Compound & Case & Functional & Remark & Result \\
\hline
Fe–H bond cleavage on electron attachment to gas-phase FeH giving H⁻ and neutral Fe & - & r2SCAN-D4//ωB97X-D3(BJ) & not checked against measurements & thermodynamic energy threshold E$_{thr}$ at 0 K 1.63 eV \\
Al$_2$O$_3$ (aluminum(III) oxide) & recoiling O atom, α-Al2O3 structure type, 4 coordinating Al atoms, supercell of 190 atoms at 0 K, launched along [1 -0.64 -0.36 -0.5] with 32.6 eV of kinetic energy, 54° from the vector to a coordinating atom, O atom 2.6 Å ahead lying 0.7 Å off the recoil line, individual trajectory & PBEsol on r2SCAN geometries & not checked against measurements & trajectory's peak potential energy above that of the defect-free crystal 24.41 eV \\